Computed values

When a Re_Si center in beta-Si3N4 (energetically preferred configuration in each charge state) is calculated with HSE06 hybrid DFT (remark: not checked against measurements), the transition level above valence band (+1/0) is 2.17 eV, the pressure coefficient of the transition level's height above the valence band (+1/0) is 4 meV/GPa and the pressure coefficient of the transition level's depth below the conduction band (+1/0) is 10 meV/GPa. We ran HSEsol on Au on Hf's site in monoclinic HfO2 (P21/c) (in its lowest form at each charge) (remark: not checked against measurements) and found that its transition level above valence band (+2/+1) is 0.21 eV, its pressure coefficient of the transition level's height above the valence band (+2/+1) is 12 meV/GPa and its pressure coefficient of the transition level's depth below the conduction band (+2/+1) is 0 meV/GPa. When a Be_Al center in AlN (energetically preferred configuration in each charge state) is calculated with r2SCAN meta-GGA (remark: not checked against measurements), the transition level above valence band (0/-1) is 0.53 eV, the pressure coefficient of the transition level's height above the valence band (0/-1) is -12 meV/GPa and the pressure coefficient of the transition level's depth below the conduction band (0/-1) is 54 meV/GPa. When a C_W center in WO3 (P21/c) is calculated with HSE06 hybrid DFT (remark: the host's gap is unsure), the transition level above valence band (+2/-2) is 1.80 eV and the transition level below conduction band (+2/-2) is 1.31 eV. When the As_Si-As_Si complex in Si (energetically preferred configuration in each charge state) is calculated with HSE06 hybrid DFT (remark: the pair may not be bound), the transition level above valence band (+2/+1) is 0.54 eV, the pressure coefficient of the transition level's height above the valence band (+2/+1) is 4 meV/GPa and the pressure coefficient of the transition level's depth below the conduction band (+2/+1) is -21 meV/GPa. We ran G0W0@r²SCAN + r²SCAN relaxation energies on interstitial Pd in C (Fd-3m) (remark: a lower state may be missing; not converged with the cell's size; less sure for a partly filled d or f shell; the host's gap may be too narrow; a doubtful quasiparticle; not checked against measurements) and found that its transition level above valence band (-1/-2) is 5.22 eV. When interstitial Al in In4AsP3 (P-43m) (an ordered alloy) is calculated with HSE06 hybrid DFT (remark: a lower state may be missing; this method missed its lab check), the transition level above valence band (+3/+2) is 0.70 eV, the transition level below conduction band (+3/+2) is 0.45 eV, the transition level above valence band (+2/+1) is 1.04 eV and the transition level below conduction band (+2/+1) is 0.10 eV. When a Li_C center in 4H-SiC (site 2a, first coordination shell 4 × Si, average site–Si distance 1.89 Å) is calculated with HSE06 hybrid DFT (remark: a charge may not be stable; the host's gap may be too narrow), the transition level above valence band (0/-1) is 2.17 eV and the transition level below conduction band (0/-1) is 0.97 eV.